## ZnInGaO4 [R3m], Hf on Zn's site, ordered model, charge +2, no free-carrier scattering, 1e20 defects/cm³
PBEsol (partly with r²SCAN force constants) + T-matrix and Boltzmann transport results
remark: the same calculation in r2SCAN missed its lab check on dopants that give free carriers; the real, disordered material conducts heat much less well
average mass-only phonon-defect scattering rate at 1.5 THz: 3.8 ns⁻¹